WC gives Zr3AlCN (P-3m1) a computed band-gap energy of 0.0 eV. AM05 predicts that Ba₃O₈V₂ (R3̄m) (at 8 GPa) has a computed band-gap energy of 3.9 eV. When Ba3O8V2 (rhombohedral, R-3m) at ambient pressure is measured, the optical gap is 4.0 eV (fundamental absorption boundary, optical absorption).